Compound, Case, Functional, Remark, Most stable charge state from the VBM to the CBM of 4H-SiC [e]
Si dangling bond (backed by two C and one N) with added OH near the interface of nitrided SiO2 on 4H-SiC(11-20), "interface 1, depth 0.7 Å on the 4H-SiC side", HSE06, one site in one model; shallow levels aren't counted; a lower structure may be missing; its depth differs with its charge, 0.00